Computed values

With r2SCAN+D3(BJ), we obtain for HfRuI4Br2 (C2/m) an E_form of -1.09 eV/atom.

With LDA, we obtain for Hf2RhNiCu2Al2 (P-4m2) an E_form of -0.59 eV/atom.

Calculations on Ba2MgAu (P4/mmm) with AM05 yield an E_form of -0.32 eV/atom.

With rVV10+SOC, we obtain for Cd3Sc3As3SeS2 (Cm) an E_form of -0.82 eV/atom.

Calculations on Rb4SeS5 (Cm) with r²SCAN yield an E_form of -0.98 eV/atom.

Calculations on AlGeTe3 (P-31m) with rev-vdW-DF2 yield an E_form of -0.26 eV/atom.

With MS-B86bl, we obtain for W3Ti (Pm-3n) an E_form of 0.09 eV/atom.

Calculations on Ruddlesden–Popper Cs3Cd2Cl7 with vdW-DF-C09 yield an E_form of -2.05 eV/atom.

With GGA-PBEsol, we obtain for NaAgSe (F-43m) an E_form of -0.53 eV/atom.

With GGA-PBEsol, we obtain for ZnAu2Al (P6_3/mmc) an E_form of -0.26 eV/atom.

With HSE, we obtain for Na2CdSnCl6 (R3) an E_form of -1.44 eV/atom.

Calculations on PbB2S4 (I422) with PET-OMAD-S (machine-learned potential) yield an E_form of -0.50 eV/atom.

Calculations on NbWGe (P-62m) with HSE (remark: doubtful: it includes the strain energy of another functional's geometry) yield an E_form of -0.26 eV/atom.

With vdW-DF3-opt2, we obtain for Cu6SeS3 (R3) an E_form of -0.17 eV/atom.

With GGA-PBEsol, we obtain for TiMo3C2P2 (P3m1) an E_form of -0.54 eV/atom.

Calculations on CuInSO (C2/m) with GGA-PBEsol yield an E_form of -0.73 eV/atom.

With SevenNet-l3i5 (machine-learned potential), we obtain for Ti2RhPtGa2 (P-6m2) an E_form of -0.76 eV/atom.

With r²SCAN, we obtain for Cs3BrI2 (P-3m1) an E_form of -1.96 eV/atom.

With r²SCAN, we obtain for W3Ge4 (I4/mmm) an E_form of 0.12 eV/atom.

With r2SCAN+rVV10+SOC, we obtain for TaW2Ru (C2/m) an E_form of -0.01 eV/atom.

With HSE06+D3(BJ), we obtain for Zr2SnAsTe2 (P-4m2) an E_form of -1.00 eV/atom.

With LDA, we obtain for Ca3Pd2Au (P4/mmm) (remark: doubtful: it includes the strain energy of another functional's geometry) an E_form of -0.71 eV/atom.

With r2SCAN+D3(BJ), we obtain for BaYSe2F (P4/mmm) an E_form of -2.89 eV/atom.

With GGA-PBEsol, we obtain for ScTi2N2 (Immm) an E_form of -1.69 eV/atom.

With r²SCAN, we obtain for Y3CuNi2 (P4/mmm) an E_form of -0.30 eV/atom.

Calculations on SnIn4S7 (P-3m1) with r²SCAN (remark: doubtful: it includes the strain energy of another functional's geometry) yield an E_form of -0.68 eV/atom.

Calculations on orthorhombic VIr with r2SCAN+SOC yield an E_form of -0.60 eV/atom.

With r²SCAN, we obtain for CuPd2Sn (Fm-3m) an E_form of -0.39 eV/atom.

With LDA, we obtain for Ca2HfZrP4 (P2/m) (remark: doubtful: it includes the strain energy of another functional's geometry) an E_form of -1.33 eV/atom.

Calculations on Ti2FeCoAl8 (I4/mmm) with PET-OMat-S (machine-learned potential) yield an E_form of -0.33 eV/atom.

Calculations on BaIn2 (Fd-3m) with r²SCAN yield an E_form of -0.57 eV/atom.

Calculations on ZnCd3Hg2Se4Te2 (Cm) with HSE yield an E_form of -0.57 eV/atom.